Simulation summary

| formula | space group | theory | result |
|---|---|---|---|
| ordered Nb₀.₃₇₅Ta₀.₆₂₅ | P4/mmm, #123 | r2SCAN+rVV10 | real refractive index (589 nm) 2.231; real refractive index (193 nm) 1.009; extinction coefficient κ (λ = 193 nm) 3.120 |
| CsBiCl₆ | R3̄m, #166 | PET-MAD-S 1.6 (machine-learned potential) | ΔH_f -1.14 eV/atom |
| NbW₂CrN₂ | P4mm, #99 | GGA-PBEsol | ΔH_f -0.58 eV/atom |
| C8H4As2 | P21/c | DSH | theoretical smallest direct gap 3.091 eV |